Task: estimate the r2SCAN meta-GGA result for Hf2ZrC2 (R-3m).
Answer: average volume per atom 15.2 Å³/atom

Q: What does r2SCAN meta-GGA give for a (1-20)-oriented triclinic Lu4Zr3O12 surface (P-1)?
A: The surface formation energy is 1.15 J m⁻².

Q: What does r2SCAN meta-GGA give for hexagonal Pr5Sn3 (P63/mcm)?
A: The formation energy per atom is -0.81 eV/atom.

Q: What does r2SCAN+U give for NdCu3Fe4O12 (Im-3)?
A: The formation energy per atom is -1.57 eV/atom.

Q: What does HSE06 hybrid DFT give for tetragonal AgCuGa2Se4 (I-4)?
A: The net magnetization is 0.00 μ_B/atom.

Q: What does r2SCAN meta-GGA give for the (100) surface of ZrSnO4 (Cmmm)?
A: The surface formation energy is 1.15 J m⁻².

Task: estimate the HSE06 hybrid DFT result for α-ZnP2O6 (C2/c).
Answer: calculated VBM–CBM gap 7.15 eV

Task: estimate the r2SCAN+rVV10 result for monoclinic SbB3O6 (C2).
Answer: net magnetization 0.00 μ_B/atom

Q: What does HSE06 hybrid DFT give for tetragonal ordered BeTe0.5Se0.5 (I-42d)?
A: The calculated minimum direct band gap is 2.93 eV.

Q: What does r2SCAN meta-GGA give for tetragonal CuHg2GaS4 (I-42m)?
A: The calculated density is 6.24 g/cm3, the E_compound − E_competing phases is 33 meV per atom and the crystal binding energy relative to isolated atoms is 2.88 eV/atom.

Q: What does r2SCAN+U+rVV10 give for AgCoF6 (P-1)?
A: The bulk modulus K is 38 GPa.

Q: What does r2SCAN meta-GGA give for rhombohedral Ni2InSbO6 (R3)?
A: The modulus of rigidity is 82 GPa and the Young's modulus E is 214 GPa.

Task: estimate the evGW0 from r2SCAN result for rhombohedral Rb3(CO3)F (R-3c).
Answer: E_g^dir (evGW₀) 7.56 eV

Task: estimate the r2SCAN meta-GGA result for tetragonal TcAl (P4/mmm).
Answer: net magnetization 0.00 μ_B/atom

Q: What does r2SCAN meta-GGA give for ScIrO4 (P21/c)?
A: The bulk modulus K is 193 GPa.

Q: What does r2SCAN meta-GGA give for hexagonal Mg2Ni?
A: The calculated density is 3.55 g/cm3, the E_compound − E_competing phases is -31 meV per atom, the crystal binding energy relative to isolated atoms is 2.81 eV/atom and the N(E_F) is 0.47 per eV per atom.
Measurements on it find a density of 3.43 g/cm³ (hexagonal, calculated from unit cell).